First-principles data

HSE06 ΔSCF on r2SCAN geometries gives an O atom (of a hydroxyl; neighbours Ga at 2.00 Å (which has 4 O), Zn at 2.01 Å (4 O), Ga at 2.19 Å (3 O); H at 1.008 Å; 1.01 Å from the defect) at interstitial H (charge -1; as a hydroxyl; nearest metals Ga at 2.5 Å, Zn at 2.5 Å, Ga at 2.5 Å, Ga at 2.7 Å and Ga at 2.8 Å) in amorphous Ga-Zn oxide (Ga:Zn = 2:1) (remark: a learned potential made the glass; metals trap two of the electrons; without the cell's charged background, about 0.2 eV higher per unit of positive charge) a core-electron binding energy shift ΔCEBE of O 1s from the O mean in the defect-free film of 1.29 eV.
r2SCAN ΔSCF gives the O_C–Sc_Si center in 4H-SiC (P63mc) (4H polytype, charge -1, on the C site with 4 Si at 1.88 to 1.90 Å and the Si site with 4 C at 1.88 to 1.89 Å, atom: O with 2 Si at 1.67 to 1.68 Å and 1 Sc at 2.11 Å, part of the defect) (remark: such values missed their lab check) an O 1s core-level binding energy shift relative to substitutional O on the C site in charge state +2 of -2.85 eV, an initial-state contribution to the O 1s core-level shift relative to substitutional O on the C site in charge state +2 of -3.61 eV and a final-state component of the O 1s CLS (vs. O_C with q = +2) of 0.76 eV.
PBEsol ΔSCF on r2SCAN geometries predicts that La_Zr in ZrSiO4 (I41/amd) (charge -1, atom: O with 1 Si at 1.60 Å, 1 Zr at 2.16 Å and 1 La at 2.32 Å, 2.3 Å from the defect) (remark: such values missed their lab check) has an O 1s BE shift vs. pristine crystal of -0.62 eV.
r2SCAN ΔSCF on HSE06 geometries gives an O atom (bonded to 3 Al at 1.80 to 2.09 Å; 3.9 Å from the defect's centre; 2.7 Å into the amorphous Al2O3 from the interface) at interstitial H (charge +1; 0.1 Å into the amorphous Al2O3 from the interface) in a stack of amorphous Al2O3/amorphous SiO2 heterostructure (remark: atoms' shifts narrowly missed their lab check; one small model of the interface; includes a wider rearrangement of the stack) an O 1s BE shift (reference: mean peak position inside the amorphous Al2O3, defect absent) of 0.59 eV.
LAK ΔSCF on r2SCAN geometries gives an O atom (of a hydroxyl; neighbours In at 2.25 Å (which has 6 O), In at 2.36 Å (6 O), In at 2.37 Å (4 O); H at 0.999 Å; 1.0 Å from the defect) at interstitial H (charge -1; as a hydroxyl; nearest metals In at 2.6 Å, In at 2.6 Å, In at 2.7 Å, Ga at 3.1 Å and In at 3.1 Å) in amorphous In-Ga-Zn oxide (In:Ga:Zn = 4:1:1) (remark: a learned potential made the glass; metals trap two of the electrons, and in HSE06 such forms are almost never as stable as charge +1; includes a lasting rearrangement of the glass; without the cell's charged background, about 0.2 eV higher per unit of positive charge) a core-electron binding energy shift ΔCEBE of O 1s from the O mean in the defect-free film of 1.53 eV.
r2SCAN ΔSCF on HSE06+D3(BJ) geometries predicts that an O atom (bonded to 3 Hf at 1.98 to 2.20 Å; 2.4 Å from the defect's centre; 2.6 Å into the amorphous HfO2 from the interface) at an O dangling bond (backed by three Hf) (charge -1; 1.6 Å into the amorphous HfO2 from the interface) in a stack of single-layer WS2 with an amorphous HfO2 overlayer (remark: atoms' shifts narrowly missed their lab check; one small model of the interface) has a ΔEB(O 1s) relative to the same atom in the defect-free system of -0.20 eV.
HSE06 ΔSCF on r2SCAN geometries predicts that an O atom (neighbours Ga at 1.83 Å (which has 4 O), Zn at 1.91 Å (3 O), Ga at 1.99 Å (5 O); 2.87 Å from the defect) at an O vacancy holding one H (charge +1; as H on metal; the missing O was bonded to 2 Ga and 1 Zn; nearest metals Ga at 2.0 Å, Ga at 2.0 Å, Zn at 2.6 Å, Ga at 3.1 Å and Ga at 3.3 Å) in a-Ga-Zn-O (cation ratio Ga:Zn = 5:1) (remark: not checked against measurements; a learned potential made the glass; without the cell's charged background, about 0.2 eV higher per unit of positive charge) has a core-electron binding energy shift ΔCEBE of O 1s from the O mean in the defect-free film of 0.22 eV.
HSE06 ΔSCF predicts that an O atom (bonded to 2 Ga at 1.96 to 1.99 Å, 1 In at 2.07 Å and 1 Zn at 2.15 Å; 4.0 Å from the defect's centre; 2.6 Å into the amorphous InGa3Zn2O8 from the interface) at an O vacancy with 2 N in place of 2 O beside it (charge 0; 0.2 Å into the amorphous InGa3Zn2O8 from the interface) in a stack of amorphous HfO2 on amorphous InGa3Zn2O8 (remark: atoms' shifts narrowly missed their lab check; one small model of the interface; includes a wider rearrangement of the stack; atoms move off their sites) has a ΔEB(O 1s) relative to the same atom in the defect-free system of 0.80 eV.
LAK ΔSCF on r2SCAN geometries gives an O atom (neighbours Ga at 1.85 Å (which has 4 O), In at 2.08 Å (5 O), In at 2.31 Å (5 O); 2.19 Å from the defect) at an O vacancy (charge +2; the missing O was bonded to 2 In and 2 Ga; nearest metals In at 2.1 Å, Ga at 2.2 Å, In at 2.2 Å, Ga at 2.5 Å and Ga at 3.7 Å) in a-In-Ga-O (cation ratio In:Ga = 2:1) (remark: not checked against measurements; a learned potential made the glass; without the cell's charged background, about 0.2 eV higher per unit of positive charge) a core-electron binding energy shift ΔCEBE of O 1s from the O mean in the defect-free film of 0.53 eV.
PBEsol ΔSCF on r2SCAN+rVV10 geometries gives an O atom (in C5H7O; bonded to C, and to 3 Ti of the surface) of reacted acetylacetone (enol) (split into C5H7O (on Ti), O (on Ti) and H (on Ti)) on bare Ti(0001) (coverage 0.84 per nm²) (remark: not checked against measurements; other products may be lower) a core-level O 1s binding-energy shift (relative to O bonded to C in gaseous Hacac, after adding the adsorbate-free surface's work function) of -1.02 eV.
r2SCAN ΔSCF on HSE06 geometries predicts that an O atom (bonded to 1 C at 1.47 Å and 1 Si at 1.65 Å with an angle of 111°; 2.1 Å from the defect's centre; 0.5 Å into the amorphous SiO2 from the interface) at an O vacancy (charge +2; 0.6 Å into the amorphous SiO2 from the interface) in a stack of SiO2 film on (11-20)-oriented 4H-SiC (remark: atoms' shifts narrowly missed their lab check; one small model of the interface) has a ΔEB(O 1s) relative to the same atom in the defect-free system of 1.94 eV.
r2SCAN ΔSCF on r2SCAN+rVV10 geometries predicts that an O atom (bonded to C and Ti; accepting an H bond from N; one of 4 alike) of intact adsorbed Ti(OMe)4 on (0001) surface of β-Si3N4 with NH2 and NH coverages of 6.0 and 6.0 nm⁻² (coverage = 0.67/nm2) (remark: not checked against measurements) has a core-level O 1s binding-energy shift (relative to O bonded to C and Ti in gaseous Ti(OMe)4) of -1.65 eV, an initial-state part of the O 1s shift (relative to O bonded to C and Ti in gaseous Ti(OMe)4) of -0.65 eV and a final-state (screening) part of the O 1s shift (relative to O bonded to C and Ti in gaseous Ti(OMe)4) of -1.00 eV.
r2SCAN ΔSCF on HSE06 geometries predicts that an O atom (bonded to 3 Al at 1.76 to 1.83 Å; 2.9 Å from the defect's centre; 3.3 Å into the amorphous Al2O3 from the interface) at an O vacancy with added H (charge +3; 1.6 Å into the amorphous Al2O3 from the interface) in a stack of amorphous Al2O3 film on a β-Ga2O3(-201) substrate (remark: atoms' shifts narrowly missed their lab check; one small model of the interface; the glass has partly ordered; includes a wider rearrangement of the stack; atoms move off their sites; the passivant doesn't stay bonded at the defect; includes this model's interface dipole) has an O 1s CLS vs. the mean O 1s line in pristine β-Ga2O3 of 1.13 eV.
PBEsol ΔSCF on r2SCAN+rVV10 geometries predicts that an O atom (in O3; bonded to 2 O) of reacted O3 (turned into ClO3 (with Cl from the slab, on Si)) on (101)-oriented α-cristobalite SiO2 with 4.9 × 10¹⁴ surface Cl atoms/cm² (coverage = 0.61/nm2) (remark: not checked against measurements; other products may be lower; less sure, as electrons probably drifted into a level that the hole pulls down) has an O 1s chemical shift relative to O with 2 O neighbors in gas-phase O3 of -5.58 eV.
r2SCAN ΔSCF on HSE06 geometries predicts that an O atom (bonded to 1 Ga at 1.83 Å, 1 Al at 1.84 Å and 1 Cu at 1.91 Å; bonded to the added Cu; 0.7 Å into the amorphous InGaZnO4 from the interface) at Cu on Ga's site with added H (charge 0; spin moment 1 μB; 1.5 Å into the amorphous InGaZnO4 from the interface) in a stack of amorphous Al2O3/amorphous InGaZnO4 heterostructure (remark: atoms' shifts narrowly missed their lab check; one small model of the interface; the mean of any spin-split line; includes a wider rearrangement of the stack) has an O 1s BE shift (reference: mean peak position inside the amorphous InGaZnO4, defect absent) of 0.15 eV.
r2SCAN ΔSCF on r2SCAN+rVV10 geometries predicts that an O atom (in HO2; bonded to O, and to Hf of the surface) of reacted H2O2 (split into HO2 (on Hf) and H (on O)) on bare monoclinic HfO2(001) (coverage 0.95 per nm²) (remark: not checked against measurements; the surface is metastable, as it has a lower form; other products may be lower; less sure, as electrons probably drifted into a level that the hole pulls down) has an O 1s XPS chemical shift vs. O bonded to both H and O in the free H2O2 molecule of -2.91 eV and a final-state contribution to the O 1s core-level shift vs. gas-phase H2O2 O bonded to H and O of -3.05 eV.
r2SCAN ΔSCF predicts that an O atom (neighbours Zn at 1.92 Å (which has 4 O), In at 2.04 Å (4 O), In at 2.04 Å (5 O); 2.53 Å from the defect) at interstitial H (charge -1; as H on metal; nearest metals In at 1.9 Å, In at 2.0 Å, In at 2.9 Å, Zn at 3.1 Å and Zn at 3.4 Å) in a-In-Zn-O (cation ratio In:Zn = 5:1) (remark: not checked against measurements; a learned potential made the glass; usually not the lowest form at this charge; without the cell's charged background, about 0.2 eV higher per unit of positive charge) has a core-electron binding energy shift ΔCEBE of O 1s from the O mean in the defect-free film of -0.50 eV.
HSE06 ΔSCF on r2SCAN geometries gives an O atom (neighbours Ga at 1.86 Å (which has 4 O), Ga at 1.89 Å (4 O), Ga at 2.06 Å (4 O); H at 2.28 Å; 2.28 Å from the defect) at interstitial H (charge -1; as H on metal; nearest metals Ga at 1.7 Å, Ga at 1.8 Å, Ga at 2.6 Å, Zn at 2.7 Å and In at 3.1 Å) in amorphous multicomponent oxide with In, Ga and Zn cations in a mole ratio of 1:4:1 (remark: not checked against measurements; a learned potential made the glass; usually not the lowest form at this charge; without the cell's charged background, about 0.2 eV higher per unit of positive charge) a core-electron binding energy shift ΔCEBE of O 1s from the O mean in the defect-free film of -0.18 eV.
r2SCAN ΔSCF gives an O atom (bonded to 3 Hf at 2.11 to 2.25 Å and 1 Ta at 2.23 Å; 3.8 Å from the defect's centre; 2.2 Å into the monoclinic HfO2(001) from the electrode's outer plane) at an O vacancy (2.1 Å into the monoclinic HfO2(001) from the electrode's outer plane) in a stack of monoclinic HfO2(001) sandwiched between TaC(001) electrodes (remark: atoms' shifts narrowly missed their lab check; one small model of the interface; the stack has a lower, rebuilt form; atoms move off their sites) a ΔEB(O 1s) relative to the same atom in the defect-free system of 0.62 eV.
PBEsol ΔSCF on r2SCAN geometries gives the Ti_Mg–H_i center in periclase (MgO) (charge +1, atom: O with 1 Ti at 2.10 Å and 5 Mg at 2.13 to 2.21 Å, 2.1 Å from the defect) (remark: such values missed their lab check) an O 1s BE shift vs. pristine crystal of 0.60 eV.
HSE06 ΔSCF on r2SCAN geometries gives an O atom (neighbours Ga at 1.86 Å (which has 4 O), In at 2.03 Å (4 O), Zn at 2.07 Å (4 O); 2.88 Å from the defect) at an O vacancy (charge +2; the missing O was bonded to 4 In; nearest metals In at 2.2 Å, In at 2.5 Å, In at 2.6 Å, In at 2.7 Å and In at 3.1 Å) in amorphous In-Ga-Zn oxide (In:Ga:Zn = 3:1:1) (remark: not checked against measurements; a learned potential made the glass; without the cell's charged background, about 0.2 eV higher per unit of positive charge) a core-electron binding energy shift ΔCEBE of O 1s from the O mean in the defect-free film of 0.78 eV.
r2SCAN ΔSCF gives an O atom (neighbours Zn at 1.93 Å (which has 4 O), Zn at 2.04 Å (5 O), Zn at 2.05 Å (5 O), Zn at 2.14 Å (5 O); 2.7 Å from the defect) at interstitial H (charge -1; as H on metal; nearest metals Zn at 1.6 Å, Zn at 1.8 Å, Zn at 2.7 Å, Zn at 3.0 Å and Ga at 3.1 Å) in amorphous In-Ga-Zn oxide (In:Ga:Zn = 1:1:4) (remark: not checked against measurements; a learned potential made the glass; usually not the lowest form at this charge; without the cell's charged background, about 0.2 eV higher per unit of positive charge) a core-electron binding energy shift ΔCEBE of O 1s from the O mean in the defect-free film of -1.17 eV.
HSE06 ΔSCF gives an O atom (bonded to 1 Si at 1.64 Å, 1 Zr at 2.18 Å and 1 Hf at 2.27 Å; 2.9 Å from the defect's centre; 0.1 Å into the orthorhombic Hf0.5Zr0.5O2 from the interface) at an O vacancy with added Cl (charge -1; 0.1 Å into the amorphous SiO2 from the interface) in a stack of orthorhombic Hf0.5Zr0.5O2(100) on amorphous SiO2 (remark: atoms' shifts narrowly missed their lab check; one small model of the interface; the alloy is an ordered stand-in; includes a wider rearrangement of the stack; atoms move off their sites) a ΔEB(O 1s) relative to the same atom in the defect-free system of -2.20 eV.
HSE06 ΔSCF on r2SCAN geometries gives an O atom (of a hydroxyl; neighbours In at 2.23 Å (which has 5 O), In at 2.31 Å (5 O), In at 2.38 Å (5 O); H at 0.980 Å; 0.98 Å from the defect) at interstitial H (charge +1; as a hydroxyl; nearest metals In at 2.6 Å, In at 2.7 Å, In at 2.8 Å, In at 2.9 Å and In at 2.9 Å) in amorphous In2O3 (remark: a learned potential made the glass; without the cell's charged background, about 0.2 eV higher per unit of positive charge) a core-electron binding energy shift ΔCEBE of O 1s from the O mean in the defect-free film of 1.59 eV.